At the r²SCAN level, a C interstitial defect (C_i) in strontium orthogermanate (Pna21, #33) shows a relaxation volume of one C interstitial of 17.6 Å^3 and a total magnetic moment of the cell with one extra C atom relative to the pristine cell of 0.00 μB. According to r²SCAN, a C interstitial defect (C_i) in lanthanum iridium oxide (LaIrO3) (Pnma, #62) has a relaxation volume of one C interstitial of 13.5 Å^3 and a total magnetic moment of the cell with one extra C atom relative to the pristine cell of 0.00 μB. At the r²SCAN level, a C interstitial defect (C_i) in scandium iridium oxide (ScIrO4) (P21/c, #14) shows a relaxation volume of one C interstitial of 10.8 Å^3 and a total magnetic moment of the cell with one extra C atom relative to the pristine cell of 2 μB. According to r2SCAN+rVV10, interstitial C in TaTe4 (P4/ncc) has a relaxation volume of one C interstitial of 8.2 Å^3 and a total magnetic moment of the cell with one extra C atom relative to the pristine cell of 0.00 μB.